DFT results

formula & system & theory & remark & result \\
\hline
hydroxylated (-111) face of monoclinic-phase HfO$_{2}$ bearing 2.3 terminal and 2.3 bridging OH groups per square nanometer & surface Hf atom (bonded to 6 O, and to O of the adsorbate; 1.8 Å below the adsorbate-free surface's top heavy atom; one of 2 alike) beside reacted CO2 (turned into CHO3 (with OH from the slab, on Hf)), 0.76 nm⁻² coverage & HSE06 ΔSCF on r2SCAN+rVV10 geometries & its lab check passed, but had no case like this; other products may be lower; less sure for a transition metal in a compound & Hf 4f7/2 core-level shift with respect to the substrate line 0.13 eV \\
OH-terminated α-cristobalite SiO$_{2}$(101) bearing 4.9 single Si–OH groups per square nanometer & Hf atom (in C8H13HfO; bonded to O and 6 C, and to O of the surface) of the adsorbed product of the step O-H* + Hf(MeCp)2Me(OMe) → O-Hf(MeCp)Me(OMe)* + MeCpH, 0.61 nm⁻² coverage & r2SCAN ΔSCF on r2SCAN+rVV10 geometries & not checked against measurements; the product may have lower forms; less sure for a transition metal in a compound & core-level Hf 4f7/2 binding-energy shift (relative to Hf bonded to O and 11 C in gaseous Hf(MeCp)2Me(OMe)) 0.70 eV; initial-state part of the Hf 4f7/2 shift (relative to Hf bonded to O and 11 C in gaseous Hf(MeCp)2Me(OMe)) 0.92 eV; final-state (screening) part of the Hf 4f7/2 shift (relative to Hf bonded to O and 11 C in gaseous Hf(MeCp)2Me(OMe)) -0.22 eV \\